Calculated properties

S-site Sb in free-standing 1T-SnS₂ single layer was studied in HSE (remark: such values missed their lab check), where its transition level ε(0/-) measured from the VBM equals 1.54 eV, its transition level ε(0/-) measured down from the CBM equals 0.98 eV and its defect level ε(0/-1) with respect to the vacuum level equals -5.90 eV.
Within r2SCAN+rVV10//rev-vdW-DF2, cleavage of fluorine from surface-bound AlH₃F, with AlH₃ and F both staying adsorbed, on RuAl(100) terminated by aluminum (remark: the same calculation in rev-vdW-DF2 missed its lab check) is found to have an intrinsic activation energy of the surface step, from the adsorbed reactant of 1.04 eV.
Within ωB97X-D3(BJ), the reaction of Co(CH₂CHCH₂)(CO)₃ with N₂H₄ to form Co(NH₂NH)(CO)₃ and CH₃CHCH₂ in the gas phase is found to have an activation entropy at 298 K and 1 bar relative to the separated reactants on the singlet surface of -166.8 J/(mol K) and a ZPVE term in the enthalpy barrier for the singlet channel with respect to infinitely separated reactants of -9.3 kJ/mol.
Ga-doped SiGe (F-43m, 3.7×10²⁰ cm⁻³, 1.56% of Ge sites substituted) (ordered alloy supercell, periodic charge-neutral doping, pristine r2SCAN lattice constants) was studied in r²SCAN (remark: not checked against measurements), where its spin-orbit-induced change in the band-filling energy Ev − EF of the undoped host at equivalent rigid-band hole doping equals 0.053 eV.
Within r²SCAN, an O atom (bonded to 3 In and 1 Ga; 3.21 Å from the defect) at interstitial H (charge -1; as H on metal; nearest metals Zn at 1.7 Å, In at 1.9 Å, Zn at 2.6 Å, Zn at 3.4 Å and Ga at 3.4 Å) in a-InGaZnO₄ (remark: not checked against measurements; a learned potential made the glass; usually not the lowest form at this charge; without the cell's charged background, about 0.2 eV higher per unit of positive charge; with the core hole its sign may differ) is found to have an initial-state O 1s core-level binding energy shift relative to the O average in the defect-free film of 0.04 eV and an initial-state O 1s core-level binding energy shift relative to the same atom in the defect-free structure of 0.05 eV.
a single Mo adatom on Cu(110) was studied in transition-state theory on RPBE with r2SCAN+rVV10's prefactor (remark: the same calculation in r2SCAN+rVV10 missed its lab check on barriers; the adatom is metastable, as it's lower once it enters or rearranges the surface; functionals disagree on its spin; the prefactor is assumed, and may be tenfold off), where its atomic exchange rate per path, adatom with surface atom, at 25 °C equals 3e+09 s⁻¹, its atomic exchange rate per path, adatom with surface atom, at 100 °C equals 1.1e+10 s⁻¹ and its atomic exchange rate per path, adatom with surface atom, at 250 °C equals 4.4e+10 s⁻¹.
Within r2SCAN+rVV10, a surface Ru atom (bonded to 9 Ru, and to F of the adsorbate; level with the adsorbate-free surface's top heavy atom; one of 6 alike) beside reacted XeF2 (split into Xe (on Ru) and 2 × F (on Ru)) on bare Ru(0001) surface (surface concentration Γ = 0.99 nm⁻²) (remark: other products may be lower) is found to have a min. Ru-Ru bond distance of 2.57 Å, a longest Ru–Ru bond of 2.74 Å and an interatomic distance of the Ru-F bond (substrate to adsorbate) of 2.26 Å.
Within harmonic transition-state theory on RPBE//rev-vdW-DF2, the surface reaction SiI₂N(CH₃)₂(ad) → N(CH₃)₂(ad) + SiI₂(ad) on Si-terminated TiSi₂(021) (C49 phase, axis order a < c < b) (remark: an adsorbate has partly split; the saddle has no imaginary mode on a rigid slab; further bonds break past the saddle) is found to have a log10 of the reverse rate coefficient in s⁻¹ per surface site at 300 °C, for unit coverages of the reacting species of 7.1.
Within B3LYP-D4/C-PCM, the aqueous cleavage of the Si-N bond of Si(OH)3-NH2 (a cluster model of silicon nitride) by water (6 further explicit waters, in pure water, associative path) (remark: this method missed its lab check; ωB97M-V's Si-N barriers are far below those from measured etch rates) is found to have a ΔG(lower → upper point) at T = 25 °C using the barrier-determining pair from ωB97M-V of 45.3 kJ/mol.
ZrO₂ (polar orthorhombic, Pca2_1) co-doped with La on 3.12% and Y on 3.12% of cation sites, with charge-compensating vacancies on 1.56% of the O sublattice (zero external stress, one Zr₃₀LaYO₆₃ SQS supercell, one domain, index 1 for the long axis and 3 for the polar axis, pointing along P relative to fluorite) was studied in LDA (remark: not checked against measurements), where its C11 equals 379 GPa, its C22 equals 364 GPa, its C33 equals 354 GPa, its C23 equals 122 GPa, its C13 equals 125 GPa and its C12 equals 156 GPa.
ZrO₂ (polar orthorhombic Pca2₁) doped with Gd on 6.25% of the cation sublattice and charge-balanced by vacancies on 1.56% of O sites ((111) epitaxial film, biaxial strain of -1%, alloy modelled by one Zr₃₀Gd₂O₆₃ SQS, spatially uniform switching where the spacer layers turn polar and the polar layers turn into spacers) was studied in r2SCAN+rVV10 (remark: not checked against measurements), where its polarization switching barrier equals 21.4 meV per formula unit, its ΔE between final and initial polarization states, E_final − E_initial, with dopants kept on their original sites equals 9.0 meV per formula unit, its Ps = ΔP/2 along the c axis equals 49.6 μC cm⁻² and its spontaneous polarisation normal to the film surface, Ps,⊥ equals 29.1 μC cm⁻².
Within r2SCAN-D4//ωB97X-D3(BJ), the gas-phase ion-pair formation e⁻ + WO(OMe) → WO⁻ + OCH3⁺ (rearranged) + e⁻ (remark: not checked against measurements) is found to have a thermochemical threshold at 0 K of 10.99 eV.
Within HSE06 on r2SCAN geometries, an O atom (bonded to 2 In, 1 Ga and 1 Zn; 2.44 Å from the defect) at an O vacancy (charge 0; the missing O was bonded to 2 Ga and 1 Zn; nearest metals Ga at 1.4 Å, Ga at 1.7 Å, Zn at 2.0 Å, Zn at 3.0 Å and In at 3.2 Å) in amorphous In-Ga-Zn oxide (In:Ga:Zn = 2:1:2) (remark: such values missed their lab check; a learned potential made the glass) is found to have a C_Q (e²qQ/h) of ¹⁷O of -3.99 MHz.
Within transition-state theory on r2SCAN+rVV10, the reaction N-H* + RuCp2 → N-Ru(C5H5)* + CpH (RuCp2 = bis(cyclopentadienyl)ruthenium) on amorphous Si₃N₄ with surface densities of 4.3 NH₂ and 4.3 NH per nm² (at a gas pressure of 10 Pa, in a 1.16 nm² simulation cell) (remark: this method missed its lab check on sticking probabilities; its edge-sharing tetrahedra may be unusually reactive; one patch of a glass that a learned potential made; the slab has a lower form) is found to have an Ea(from adsorbed state, 250 °C) in the Arrhenius rate law of 2.44 eV, a log10(ν / s⁻¹) of the reaction out of the adsorbed state at 250 °C of 12.0, a log10(k/s⁻¹) from the adsorbed state at 250 °C of -11.5, a base-10 logarithm of the reverse rate coefficient in s⁻¹ at 250 °C of 7.0 and a log10 of the probability of reaction per gas-surface collision at 250 °C of -21.3.
The etch step *WCl4 + *Cl → WCl5(g) (the W is an adatom, and takes Cl from the terrace) on W(110) with a terrace Cl density of 0.9 per nm² (in-plane supercell area: 1.13 nm2) was studied in RPBE//r2SCAN+rVV10 (remark: not checked against measurements; its electronic state is in doubt; the open-shell product is less sure), where its product desorption energy from the most stable adsorption geometry found equals 3.55 eV.
Al(SiH₃)Cl₂⁻(g) → AlCl₂⁻(g) + SiH₃(g) was studied in ωB97M-V//ωB97X-D3(BJ) (remark: not checked against measurements), where its energy of dissociation at 0 K equals 1.76 eV.